{"formula": "InBiLa2O7", "sg": "Imma", "case": "positive charge carriers (holes)", "xc": "HSE06 + SOC", "Seebeck coefficient at 600 K and a carrier concentration of 1e+18 cm⁻³ [μV/K]": 642, "Seebeck coefficient at 600 K and a carrier concentration of 1e+19 cm⁻³ [μV/K]": 444, "Seebeck coefficient at 600 K and a carrier concentration of 1e+20 cm⁻³ [μV/K]": 252, "Seebeck coefficient at 600 K and a carrier concentration of 1e+21 cm⁻³ [μV/K]": 87}
{"formula": "AlZn2CuS4", "sg": "I-42m", "case": "positive charge carriers (holes)", "xc": "HSE06 + SOC", "Seebeck coefficient at 600 K and a carrier concentration of 1e+18 cm⁻³ [μV/K]": 712, "Seebeck coefficient at 600 K and a carrier concentration of 1e+19 cm⁻³ [μV/K]": 514, "Seebeck coefficient at 600 K and a carrier concentration of 1e+20 cm⁻³ [μV/K]": 324, "Seebeck coefficient at 600 K and a carrier concentration of 1e+21 cm⁻³ [μV/K]": 160}
{"formula": "SrN2O6", "sg": "Pa-3", "case": "positive charge carriers (holes)", "xc": "HSE06 + SOC", "remark": "The holes are so heavy that they may hop rather than move in bands, which the calculation assumes", "Seebeck coefficient at 600 K and a carrier concentration of 1e+18 cm⁻³ [μV/K]": 837, "Seebeck coefficient at 600 K and a carrier concentration of 1e+19 cm⁻³ [μV/K]": 638, "Seebeck coefficient at 600 K and a carrier concentration of 1e+20 cm⁻³ [μV/K]": 440, "Seebeck coefficient at 600 K and a carrier concentration of 1e+21 cm⁻³ [μV/K]": 240}
{"formula": "SnAu2SrSe4", "sg": "I222", "case": "electron carriers", "xc": "r²SCAN + SOC", "remark": "The undoped crystal's own electrons and holes change the coefficient by 10 μV/K or more up to 10¹⁸ per cm³ at 900 K, and the second set's often at heavier doping and lower temperature too. Those values hang on the gap, and on giving electrons and holes the same relaxation time. r2SCAN usually makes a gap too narrow. HSE06 gives these bands a gap of 1.28 eV", "Seebeck coefficient at 600 K and a carrier concentration of 1e+18 cm⁻³ [μV/K]": -570, "Seebeck coefficient at 600 K and a carrier concentration of 1e+19 cm⁻³ [μV/K]": -377, "Seebeck coefficient at 600 K and a carrier concentration of 1e+20 cm⁻³ [μV/K]": -212, "Seebeck coefficient at 600 K and a carrier concentration of 1e+21 cm⁻³ [μV/K]": -96}
{"formula": "Nb2Ca4O9", "sg": "P21/c", "case": "positive charge carriers (holes)", "xc": "HSE06 + SOC", "remark": "The holes are so heavy that they may hop rather than move in bands, which the calculation assumes", "Seebeck coefficient at 600 K and a carrier concentration of 1e+18 cm⁻³ [μV/K]": 809, "Seebeck coefficient at 600 K and a carrier concentration of 1e+19 cm⁻³ [μV/K]": 610, "Seebeck coefficient at 600 K and a carrier concentration of 1e+20 cm⁻³ [μV/K]": 412, "Seebeck coefficient at 600 K and a carrier concentration of 1e+21 cm⁻³ [μV/K]": 215}
{"formula": "Nb2Sn2O7", "sg": "C2/m", "case": "electron carriers", "xc": "r²SCAN + SOC", "Seebeck coefficient at 600 K and a carrier concentration of 1e+18 cm⁻³ [μV/K]": -744, "Seebeck coefficient at 600 K and a carrier concentration of 1e+19 cm⁻³ [μV/K]": -546, "Seebeck coefficient at 600 K and a carrier concentration of 1e+20 cm⁻³ [μV/K]": -351, "Seebeck coefficient at 600 K and a carrier concentration of 1e+21 cm⁻³ [μV/K]": -174}
{"formula": "PdCs2Sb2", "sg": "Cmcm", "case": "electron carriers", "xc": "r²SCAN + SOC", "remark": "The undoped crystal's own electrons and holes change the coefficient by 10 μV/K or more up to 10¹⁹ per cm³ at 900 K, and the second set's often at heavier doping and lower temperature too. Those values hang on the gap, and on giving electrons and holes the same relaxation time. HSE06 gives these bands a gap of 1.23 eV", "Seebeck coefficient at 600 K and a carrier concentration of 1e+18 cm⁻³ [μV/K]": -669, "Seebeck coefficient at 600 K and a carrier concentration of 1e+19 cm⁻³ [μV/K]": -472, "Seebeck coefficient at 600 K and a carrier concentration of 1e+20 cm⁻³ [μV/K]": -278, "Seebeck coefficient at 600 K and a carrier concentration of 1e+21 cm⁻³ [μV/K]": -106}
{"formula": "MgSrB2O5", "sg": "P21/c", "case": "positive charge carriers (holes)", "xc": "HSE06 + SOC", "remark": "The holes are so heavy that they may hop rather than move in bands, which the calculation assumes", "Seebeck coefficient at 600 K and a carrier concentration of 1e+18 cm⁻³ [μV/K]": 774, "Seebeck coefficient at 600 K and a carrier concentration of 1e+19 cm⁻³ [μV/K]": 575, "Seebeck coefficient at 600 K and a carrier concentration of 1e+20 cm⁻³ [μV/K]": 377, "Seebeck coefficient at 600 K and a carrier concentration of 1e+21 cm⁻³ [μV/K]": 183}
{"formula": "NaKSO4", "sg": "P-3m1", "case": "positive charge carriers (holes)", "xc": "HSE06 + SOC", "remark": "The holes are so heavy that they may hop rather than move in bands, which the calculation assumes", "Seebeck coefficient at 600 K and a carrier concentration of 1e+18 cm⁻³ [μV/K]": 864, "Seebeck coefficient at 600 K and a carrier concentration of 1e+19 cm⁻³ [μV/K]": 666, "Seebeck coefficient at 600 K and a carrier concentration of 1e+20 cm⁻³ [μV/K]": 468, "Seebeck coefficient at 600 K and a carrier concentration of 1e+21 cm⁻³ [μV/K]": 269}
{"formula": "Sn2Bi2Se5", "sg": "P-3m1", "case": "positive charge carriers (holes)", "xc": "r²SCAN + SOC", "remark": "The undoped crystal's own electrons and holes change the coefficient by 10 μV/K or more up to 10¹⁹ per cm³ at 300 K, up to 10²⁰ at 600 K and up to 10²⁰ at 900 K, and the second set's often at heavier doping and lower temperature too. Those values hang on the gap, and on giving electrons and holes the same relaxation time. r2SCAN usually makes a gap too narrow. HSE06 gives these bands a gap of 0.14 eV", "Seebeck coefficient at 600 K and a carrier concentration of 1e+18 cm⁻³ [μV/K]": 121, "Seebeck coefficient at 600 K and a carrier concentration of 1e+19 cm⁻³ [μV/K]": 149, "Seebeck coefficient at 600 K and a carrier concentration of 1e+20 cm⁻³ [μV/K]": 226, "Seebeck coefficient at 600 K and a carrier concentration of 1e+21 cm⁻³ [μV/K]": 100}
{"formula": "TiNaRbO3", "sg": "C2/c", "case": "electron carriers", "xc": "r²SCAN + SOC", "Seebeck coefficient at 600 K and a carrier concentration of 1e+18 cm⁻³ [μV/K]": -713, "Seebeck coefficient at 600 K and a carrier concentration of 1e+19 cm⁻³ [μV/K]": -514, "Seebeck coefficient at 600 K and a carrier concentration of 1e+20 cm⁻³ [μV/K]": -318, "Seebeck coefficient at 600 K and a carrier concentration of 1e+21 cm⁻³ [μV/K]": -136}
{"formula": "InMgAgSe3", "sg": "Cm", "case": "electron carriers", "xc": "r²SCAN + SOC", "remark": "The undoped crystal's own electrons and holes change the coefficient by 10 μV/K or more up to 10¹⁸ per cm³ at 900 K, and the second set's often at heavier doping and lower temperature too. Those values hang on the gap, and on giving electrons and holes the same relaxation time. r2SCAN usually makes a gap too narrow. HSE06 gives these bands a gap of 1.21 eV", "Seebeck coefficient at 600 K and a carrier concentration of 1e+18 cm⁻³ [μV/K]": -336, "Seebeck coefficient at 600 K and a carrier concentration of 1e+19 cm⁻³ [μV/K]": -158, "Seebeck coefficient at 600 K and a carrier concentration of 1e+20 cm⁻³ [μV/K]": -52}